With r2SCAN, we obtain for a single interstitial Cu atom in a-Hf₄₁Si₁₁N₄₈ (atom relaxed after insertion at the largest voids, unweighted mean over sites) (remark: a learned potential made the glass) a Bader charge of Cu (at rest) of -0.31 e, a Bader volume of Cu (at rest) of 16.8 Å³, a magnetic moment of Cu (at rest) of 0.0 μB and a distance from Cu to its nearest atom (at rest) of 2.06 Å.

Calculations on wurtzite GaN with Zn on 8.33% of the cation sites and Hf on 8.33% of the cation sites (stress-free, one quasi-random Ga40Zn4Hf4N48 cell) with r2SCAN (remark: not checked against measurements) yield a static permittivity perpendicular to c (at fixed strain) of 10.19 and a static permittivity along c (at fixed strain) of 12.50.

With r²SCAN+rVV10, we obtain for SiH₂Cl₂(ads) on clean Pt(111) (coverage 0.94 per nm², reacted: split into SiCl2 (on Pt) and 2 × H (on Pt), 2 Si-H bonds opened) a shortest bond from adsorbate Si to surface Pt of 2.28 Å and a shortest bond from adsorbate H to surface Pt of 1.83 Å.

Calculations on the aqueous conversion of [TiO(H2PO4)(H2O)4]⁺ (distorted octahedral, singlet, ligand bound by 1 phosphoryl O, protonated at phosphoryl O ×2) to [TiO(H2PO4)(H2O)3]⁺ (square pyramidal, singlet, ligand bound by 1 phosphoryl O, protonated at phosphoryl O ×2) (balanced by liquid water; ligand, in any protonation state: phosphate) with LC-ωPBE-D3(BJ)/SMD//B3LYP-D4 with no outer waters (remark: not checked against measurements) yield a standard Gibbs energy change at 25 °C of 3.8 kJ/mol.